DFT results

HSE06 run on baddeleyite-type HfO2, lanthanum–carbon complex (La_Hf–C_O), charge 0, spin 1/2, on the O site with 4 Hf at a mean 2.20 Å, about C1 symmetry, nucleus: Hf with 6 O at 2.02 to 2.21 Å and 1 C at 2.49 Å, 2.49 Å from the atom with the most spin (remark: the isotropic part lacks core polarization) finished: isotropic ¹⁷⁷Hf hyperfine coupling a = 80.6 MHz, axial ¹⁷⁷Hf hyperfine coupling b (A∥ = a + 2b) = 12.0 MHz